DFT results

Within ωB97M-V//r2SCAN+rVV10, F<sub>2</sub> adsorbate on the (110) face of chlorinated rutile TiO<sub>2</sub>, 2.6 terminal Cl/nm² and 2.6 bridging Cl/nm² (coverage 0.87 per nm², reacted: split into 2 × F (on Ti), 1 F-F bond opened) (remark: not checked against measurements; depends on the slab's thickness; other products may be lower) is found to have a reactive adsorption energy from the gas (negative if exothermic) of -5.19 eV.

Within r2SCAN+rVV10, SiH2Cl2 adsorbed on bare GaSb(110) (coverage 0.63 per nm², reacted: split into SiH2Cl (on Sb) and Cl (on Ga), 1 Si-Cl bond opened) (remark: this method missed its lab check; other products may be lower) is found to have a reactive adsorption energy from the gas (negative if exothermic) of -0.91 eV.

Within vdW-DF2, SiH3(NiPr2) adsorbed on bare TiN(111), ending in Ti (coverage 1.08 per nm², reacted: split into SiC6H14N (on Ti) and 3 × H (on Ti), 2 Si-H and 1 C-H bonds opened) (remark: the same calculation in r2SCAN+rVV10 missed its lab check; other products may be lower) is found to have a reactive adsorption energy from the gas (negative if exothermic) of -4.44 eV.

Within rev-vdW-DF2, SiH2(NEt2)2 adsorbed on bare Pd(111) (coverage 0.61 per nm², reacted: split into SiC8H21N2 (on Pd) and H (on Pd), 1 Si-H bond opened) (remark: the same calculation in r2SCAN+rVV10 missed its lab check; other products may be lower) is found to have a reactive adsorption energy from the gas (negative if exothermic) of -3.35 eV.

Within RPBE-D3//r2SCAN+rVV10, hydroxylated α-Al<sub>2</sub>O<sub>3</sub>(0001) with 5.1 terminal OH and 5.1 bridging OH per nm², with SiH<sub>2</sub>Cl<sub>2</sub> adsorbed (coverage 0.73 per nm², reacted: split into SiOH3Cl (with OH from the surface, unbound) and Cl (on Al), 1 Si-Cl bond opened) (remark: not checked against measurements; other products may be lower) is found to have a reactive adsorption energy from the gas (negative if exothermic) of -1.06 eV.

WF<sub>6</sub> on the clean TiO<sub>2</sub>-terminated tetragonal SrTiO<sub>3</sub>(001) surface (coverage 0.83 per nm², reacted: split into WOF5 (with O from the surface, on Ti) and F (on Sr and Ti), 1 W-F bond opened) was studied in r2SCAN+rVV10 (remark: not checked against measurements; the real surface's reconstruction is left out; other products may be lower), where its reactive adsorption energy from the gas (negative if exothermic) equals -3.05 eV.

H2 adsorbed on bare GaN(10-10) (coverage 1.01 per nm², reacted: split into H (on N) and H (on Ga), 1 H-H bond opened) was studied in RPBE-D3//r2SCAN+rVV10 (remark: not checked against measurements; other products may be lower), where its reactive adsorption energy from the gas (negative if exothermic) equals -1.30 eV.

Within rev-vdW-DF2//r2SCAN+rVV10, GaMe3 adsorbed on Si(100)-(2×1), with one Br on each dimer atom (coverage 0.85 per nm², reacted: split into GaC2H6Br (with Br from the surface, unbound) and CH3 (on Si), 1 Ga-C bond opened) (remark: not checked against measurements; other products may be lower) is found to have a reactive adsorption energy from the gas (negative if exothermic) of -1.25 eV.

Within RPBE-D3//r2SCAN+rVV10, MoCl<sub>5</sub> on alpha-cristobalite SiO<sub>2</sub>(101) bearing 4.9 surface Si-CH<sub>3</sub> groups per nm² (coverage 0.61 per nm², reacted: split into MoCH3Cl4 (with CH3 from the surface, unbound) and Cl (on Si), 1 Mo-Cl bond opened) (remark: not checked against measurements; other products may be lower) is found to have a reactive adsorption energy from the gas (negative if exothermic) of -0.38 eV.

Within rev-vdW-DF2//r2SCAN+rVV10, HBr adsorbed on amorphous Si<sub>3</sub>N<sub>4</sub> with 4.3 F and 4.3 NH per nm² (coverage 0.86 per nm², reacted: split into Br (unbound) and H (on N), 1 Br-H bond opened) (remark: not checked against measurements; one small patch, and a learned potential made the glass; the surface is metastable, as it has a lower form; other products may be lower) is found to have a reactive adsorption energy from the gas (negative if exothermic) of -0.51 eV.

Within r2SCAN+rVV10, ClF<sub>3</sub> adsorbed on the clean Cu<sub>2</sub>O(111) surface (coverage 0.81 per nm², reacted: split into Cl (on Cu) and 3 × F (on Cu), 3 Cl-F bonds opened) (remark: not checked against measurements; the gap nearly closes, so it's sensitive to the cell and method; distant slab atoms move, so it may depend on the cell's size; the surface is metastable, as it has a lower form) is found to have a reactive adsorption energy from the gas (negative if exothermic) of -8.56 eV.

Within RPBE-D3//r2SCAN+rVV10, BF<sub>3</sub>(ads) on bare monoclinic-phase HfO<sub>2</sub>(001) (coverage 0.95 per nm², reacted: split into BF2 (on Hf and O) and F (on Hf), 1 B-F bond opened) (remark: not checked against measurements; the surface is metastable, as it has a lower form; other products may be lower) is found to have a reactive adsorption energy from the gas (negative if exothermic) of -3.15 eV.